Simulation summary

[r2SCAN+U] rutile nickel fluoride [P42/mnm, no. 136], 600 K: lattice thermal conductivity = 8.1 W/(m K), isotopically pure lattice thermal conductivity = 8.2 W/(m K), lattice thermal conductivity in 100 nm grains = 6.7 W/(m K), lattice thermal diffusivity = 2.3 mm²/s, isochoric heat capacity = 3.55 MJ/(m³ K), heat capacity weighted anharmonic linewidth percent of frequency = 3.2